Simulation summary

When RuSn (space group P213) is calculated with r2SCAN, the volumetric mass density is 10.64 g/cm^3, the formation energy with respect to competing phases is 92 meV/atom and the crystal binding energy relative to isolated atoms is 4.78 eV atom⁻¹. When AgIn5Se8 (space group P-42m) is calculated with r2SCAN, the LTC in the direction of easiest heat flow at 300 K from the phonon Boltzmann equation at the r2SCAN level is 2.55 W m⁻¹ K⁻¹.